DFT results

a fit to the RPA's screening (on r2SCAN's bands) gives TlW$_{6}$Br$_{9}$Cl$_{4}$ (Imm2, No. 44) a screening wavenumber of 1.22 Å⁻¹.